Simulation summary

formula	space group	method	bulk elastic modulus [GPa]
tetragonal Ru₄CoAl₅	P4/mmm, #123	MACE-MPA-0 (machine-learned potential)	189
orthorhombic LuAu₃	Pmmn, #59	HSE06	117
orthorhombic Ba₄TeSeH₄	Cmmm, #65	HSE06	34
tetragonal Cr₄Ga	I4/m, #87	PBEsol	244
monoclinic TlCl₃	C2/m, #12	HSE06+D3	12
ZrTi2N4	Cmcm	PBEsol	267
hexagonal BaCu₂Al	P6₃/mmc, #194	PBEsol	54
monoclinic Sr₃Tl₆AsP₅	Cm, #8	PET-OMAD-S (machine-learned potential)	44
orthorhombic RuCo₅Al₆	Cmmm, #65	SevenNet-0 (machine-learned potential)	195
BeCd4SeS4	P1	r2SCAN	65
rhombohedral Co₂CuSn₄	R3̄m, #166	MACE-MPA-0 (machine-learned potential)	90
monoclinic Fe₅Co₂Ni₅	C2/m, #12	EAM (force field)	146